First-principles data

| compound | case | functional | remark | lower limit of log10 of the uptake rate on TiN(100) over that on Si3N4 (150 °C) | lower limit of log10 of the uptake rate on TiN(100) over that on Si3N4 (250 °C) | lower limit of log10 of the uptake rate on TiN(100) over that on Si3N4 (350 °C) | upper limit of log10 of the uptake rate on TiN(100) over that on Si3N4 (150 °C) | upper limit of log10 of the uptake rate on TiN(100) over that on Si3N4 (250 °C) | upper limit of log10 of the uptake rate on TiN(100) over that on Si3N4 (350 °C) |
|---|---|---|---|---|---|---|---|---|---|
| clean (100) face of TiN versus amorphous Si3N4 carrying 4.3 NH2 and 4.3 NH groups per square nanometer | initial uptake of (1-ethyl-1,4-cyclohexadiene)(ethylbenzene)ruthenium after the inhibitor butanal (100 Pa; a layer with a one-molecule gap in each cell wherever it stays), precursor at 10 Pa | transition-state theory on rev-vdW-DF2//r2SCAN+rVV10 (no better than guessing on published processes) | this method missed its lab check on sticking probabilities; first steps on ideal surfaces, not a film's selectivity; one patch of a glass that a learned potential made; the limits are for a further step that takes 1 s or no time; the slab has a lower form; this approach missed its lab check on selectivity; uptake on Si3N4 is rough; uptake on TiN(100) is rough | -19.5 | -15.5 | -12.8 | -13.4 | -11.3 | -9.9 |